Computed values

We ran optB88-vdW on CaBaAsP in P3m1 (remark: doubtful: it includes the strain energy of another functional's geometry) and found that its mixing enthalpy with respect to P-6m2 BaCaAs2 and P-6m2 BaCaP2 is 8.420 meV atom⁻¹.